First-principles data

crystal  symmetry  case  functional  remark  result
monoclinic Cd₄HgZnSe₃Te₃  Cm  -  AM05  doubtful: it includes the strain energy of another functional's geometry  formation energy -0.36 eV/atom
Sn5S7Se3  Cm  sheet, 2 layers  PBE+D3(BJ)  -  cleavage energy 0.36 J/m2
ZrTiN2  C2/m  (010) surface, 4.7 Å film  GGA-PBEsol  -  work function 3.09 eV
ScMn₂ Laves phase  -  (10-10) surface, 4.2 Å slab  RPBE  doubtful  density of states within about 0.2 eV of the Fermi level 1.173 states/eV per atom
orthorhombic ordered Hf₀.₇₅Zr₀.₂₅N  Imm2  (100) surface, 6.3 Å slab  r2SCAN+rVV10  -  density of states within about 0.2 eV of the Fermi level 0.513 states/eV per atom
rock-salt HfC  -  (110) surface, 9.7 Å slab  LDA  -  density of states within about 0.2 eV of the Fermi level 0.322 states/eV per atom
GeSiO4  P21/c  (001) surface, 7.0 Å film  MACE-MPA-0 (machine-learned potential)  -  surface energy 1.52 J/m2
orthorhombic BaSn  Cmcm  -  MS2  doubtful: it includes the strain energy of another functional's geometry  formation energy -0.77 eV/atom